| compound | space group | system | theory | remark | activation energy of diffusion at a fixed vacancy concentration [eV] |
|---|---|---|---|---|---|
| nickel monoaluminide | #221 | Zn diffusion via vacancies, on the Ni sublattice, in a pair with one Ni vacancy | optB86b-vdW on r2SCAN geometries | the same calculation in r2SCAN missed its lab check; an upper bound | 2.50 |
| hafnium nitride | #225 | Ru diffusion via vacancies, on the Hf sublattice, in a pair with one Hf vacancy | PBEsol on r2SCAN geometries | the same calculation in r2SCAN missed its lab check; a lower path may be missing | 2.75 |